First-principles data

SnS-type GeSe monolayer, at +4% strain along the zigzag axis with the other axis held, in a form with no polar shift, on the polar form's lattice; HSE06 on r²SCAN+rVV10 geometries (remark: not checked against measurements); energy referenced to the polar state: 495.89 meV per 4-atom cell
SnS-type GeS monolayer, at -2% strain along the armchair axis with the other axis held, in a form with no polar shift, on the polar form's lattice; r2SCAN (remark: not checked against measurements); energy referenced to the polar state: 885.46 meV per 4-atom cell
monolayer SnS in the SnS-type structure, ε$_{xx}$ = ε$_{yy}$ = +4%, non-polar configuration with a and b of the polar phase; PBEsol (remark: not checked against measurements); energy referenced to the polar state: 43.78 meV per 4-atom cell
an SnS-type monolayer of SnTe, at -1% biaxial strain, in a form with no polar shift, on the polar form's lattice; r²SCAN+rVV10 (remark: not checked against measurements); energy referenced to the polar state: 6.21 meV per 4-atom cell
SnS-type SnSe monolayer, ε$_{xx}$ = ε$_{yy}$ = -1%, non-polar configuration with a and b of the polar phase; r2SCAN (remark: not checked against measurements); energy referenced to the polar state: 120.65 meV per 4-atom cell